optB88-vdW predicts that ordered Ba0.5Sr0.5IBr in Pmn2_1 (remark: doubtful: it includes the strain energy of another functional's geometry) has an alloy formation enthalpy from the Pnma parent compounds BaIBr and SrIBr of 5.871 meV atom⁻¹.